Computed values

AlCu3 (P4/mmm, tetragonal) by hybrid DFT (HSE06) => average DOS within approximately ±0.2 eV of the Fermi level 0.221 states/eV per atom, Fermi-surface average of vF 12.92 10⁵ m/s
GeInF5 (C2/c) by hybrid DFT (HSE06) => computed VBM–CBM gap 4.7 eV
Mg2CdZnO4 (R-3m), +3% uniaxial strain along [0001] by MACE-MPA-0 (machine-learned potential) => elastic strain energy 6.668 meV/atom, uniaxial tensile stress (negative in compression) 6.704 GPa
Cd2GeTe4 (I-4, tetragonal) by r2SCAN+rVV10 => hole conductivity effective mass (directional harmonic mean) 0.234 m₀
ScSnSbTe4 (R3m, rhombohedral) by r2SCAN+rVV10 => heat of formation -0.6 eV per atom
Lu3CuO6 (P-1, triclinic), uniaxial strain ε = +3% along [100] by MACE-MPA-0 (machine-learned potential) => lowest zone-centre optic mode frequency (negative when imaginary) 73.86 cm-1
LaPbS2Cl (P21/m, monoclinic) by DFT-PBEsol => computed VBM–CBM gap 1.7 eV
Ni4PtAl5 (P4/mmm, tetragonal) by WC => average DOS within approximately ±0.2 eV of the Fermi level 0.398 states/eV per atom
Ba2Zn2O2SeTe (P3m1, trigonal) by DFT-PBEsol (remark: doubtful) => εs 12
WMn2Ga (Fm-3m, cubic) by HSE12 (remark: without LO-TO splitting) => ω_max(Γ) 219 cm-1
ZrNbCr4 (F-43m, cubic) by MACE-MPA-0 (machine-learned potential) (remark: without LO-TO splitting) => ω_max(Γ) 297 cm-1
ZnAt2 (I-42d, tetragonal) by DFT-PBEsol => average volume per atom 39 Å^3/atom